DFT results

| Compound | Case | Method | Remark | Quadrupole coupling C_Q of ⁷¹Ga [MHz] |
|---|---|---|---|---|
| amorphous InGaZnO4 | Ga atom (bonded to 5 O; 2.80 Å from the defect) at interstitial H (charge -1; as a hydroxyl; nearest metals In at 2.6 Å, Zn at 2.6 Å, Ga at 2.7 Å, Ga at 2.8 Å and In at 3.0 Å) | HSE06 on r²SCAN geometries | such values missed their lab check; a learned potential made the glass; metals trap two of the electrons, and in HSE06 such forms are almost never as stable as charge +1; includes a lasting rearrangement of the glass; the sign means little, as η is near 1 | -23.4 |